Computed values

formula; symmetry; system; theory; remark; result
amorphous Ga-Zn oxide (Ga:Zn = 1:5); -; "O atom (bonded to 1 Ga and 3 Zn; to 1 Ga and 2 Zn without the defect; 3.06 Å from the defect) at interstitial H (charge -1; as a hydroxyl; nearest metals Zn at 2.5 Å, Zn at 2.6 Å, Zn at 2.7 Å, Zn at 3.0 Å and Zn at 3.0 Å)"; HSE06 on r2SCAN geometries; "such values missed their lab check; a learned potential made the glass; it may ionize in a larger cell; metals trap two of the electrons, and in HSE06 such forms are almost never as stable as charge +1"; nuclear quadrupole coupling constant C_Q of ¹⁷O -2.83 MHz
cadmium–lanthanum neutral-atom pair in isolation; -; lowest-lying state found, classical elastic scattering, repulsive part of the interaction, Cd initially at rest, vs. La lab kinetic energy; scalar-relativistic r2SCAN; not checked against measurements; "−(1/N)(dE/dx)_n at E = 224 eV 618 eV Å²; −(1/N)(dE/dx)_n at E = 671 eV 1180 eV Å²; −(1/N)(dE/dx)_n at E = 2236 eV 2270 eV Å²; −(1/N)(dE/dx)_n at E = 6707 eV 3680 eV Å²"
cleavage of the Si–O bond by aqueous HF2⁻ in the Si(OH)F2-OSiH3 cluster model of SiO2; -; plus 3 explicit H2O, etchant conc. 1 M, proceeding associatively; r2SCAN-D4/SMD//B3LYP-D4; "this method missed its lab check; in ωB97M-V/SMD it lies below a neighboring minimum, so is no barrier from that side"; Gibbs free energy change at 25 °C from the isolated reactants to the third transition state (transfer of hydrogen) -8.1 kJ mol⁻¹
CoSi2; Fm-3m; Li on Co's site, rich limits set by the pure elements or spontaneous vacancies, ignoring other compounds; optB86b-vdW on r2SCAN geometries; not checked against measurements; "dissolution energy of Li from bulk Li (Co-rich) 2.32 eV; dissolution energy of Li from bulk Li (Si-rich) 0.98 eV"
amorphous phase of In-Ga-Zn-O with 1:3:6 cation stoichiometry; -; O atom (neighbours Ga at 1.81 Å (which has 4 O), Zn at 2.03 Å (5 O), Zn at 2.03 Å (5 O), In at 2.49 Å (6 O)), quenched structure 4, no defects; r²SCAN; "not checked against measurements; a learned potential made the glass"; initial-state O 1s core-level shift (CLS) from the mean O binding energy in the defect-free film -0.15 eV
H-transfer step from adsorbed CH3CH2C(O)CHCHCHCH to the Rh(111) surface, CH3CH2C(O)CHCHCHCH* → CH3CHC(O)CHCHCHCH* + H*; -; -; harmonic transition-state theory on RPBE//rev-vdW-DF2; -; "log10 k_fwd (s⁻¹) at 200 °C 7.8; log10 k_fwd (s⁻¹) at 300 °C 8.7; log10 k_fwd (s⁻¹) at 400 °C 9.3; log10 of the reverse rate constant in s⁻¹ at 300 °C, per site at unit coverages 7.2"
a-InGaZnO4; -; "H atom (neighbours Zn at 1.80 Å (which has 4 O), Zn at 1.88 Å (3 O), In at 2.06 Å (4 O); nearest O at 2.61 and 2.76 Å) at an O vacancy holding one H (charge +1; as H on metal; the missing O was bonded to 1 In and 3 Zn; nearest metals Zn at 1.9 Å, Zn at 2.0 Å, In at 2.0 Å, Zn at 2.8 Å and Zn at 3.3 Å)"; HSE06 on r2SCAN geometries; "such values missed their lab check, which had only other elements; a learned potential made the glass; includes a lasting rearrangement of the glass"; "²H NMR quadrupolar coupling parameter C_Q -0.036 MHz; quadrupolar asymmetry parameter η_Q 0.32"
amorphous phase of In-Ga-Zn-O with 1:3:2 cation stoichiometry; -; "Zn atom (bonded to 5 O; to 4 O without the defect; 3.98 Å from the defect) at an O vacancy (charge +2; the missing O was bonded to 2 In and 1 Zn; nearest metals In at 2.2 Å, In at 2.5 Å, Zn at 2.7 Å, Ga at 3.4 Å and Ga at 3.5 Å)"; r²SCAN; "such values missed their lab check; a learned potential made the glass; includes a lasting rearrangement of the glass"; "C_Q (e²qQ/h) of ⁶⁷Zn -18.9 MHz; quadrupolar asymmetry parameter η_Q 0.75"
gas-phase DEA reaction TiCl3(OSiH3) + e⁻ → TiCl2(OSiH3) + Cl⁻; -; -; PBE0-D3(BJ)//ωB97X-D3(BJ); not checked against measurements; minimum energy thermochemically required for the reaction at 0 K 0.41 eV
the gas-phase reaction MoOCl4 + C6H5OH → MoO(OC6H5)Cl3 + HCl; -; "second reactant: a molecular model of a phenolic hydroxyl; surface modeled: an oxidised carbon mask, or a resist"; transition-state theory with Eckart tunneling on PBE0-D3(BJ)//ωB97X-D3(BJ); not checked against measurements; "log10(k_∞/cm³ molecule⁻¹ s⁻¹) at 100 °C -16.6; log10(k_∞/cm³ molecule⁻¹ s⁻¹) at 200 °C -16.3; log10(k_∞/cm³ molecule⁻¹ s⁻¹) at 300 °C -16.2; log10(k_∞/cm³ molecule⁻¹ s⁻¹) at 400 °C -16.0"
H-decorated O vacancy near the interface of amorphous Al2O3 on amorphous InGaZn4O7; -; d_int = 1.0 Å (in a-InGaZn4O7, from interface #1); HISS; "one site in one model; shallow levels aren't counted; the passivant doesn't stay bonded at the defect; includes a wider rearrangement of the stack; its depth differs with its charge"; "stable charge state at the a-InGaZn4O7 VBM 3 e; most stable charge state when E_F lies at the CBM of a-InGaZn4O7 1 e"
cubic aluminum monophosphide; -; sodium at an interstitial site (Na_i); r²SCAN; -; sodium Bader net charge at a total defect charge of +1 0.78 e